Calculated properties

Ge2 Hf1 O8 Zr1 (P-42m, No. 111) | GGA-PBEsol | electron band mass: 0.25 m0
C8 Si5 Zr3 (P3m1, No. 156) | SCAN | electron band mass: 0.88 m0
B6 N1 P5 (Pmm2, No. 25) | TASK | electron band mass: 0.33 m0
high-temperature barium metasilicate, -2.4% (100) biaxial strain | GGA-PBEsol | electron band mass: 0.42 m0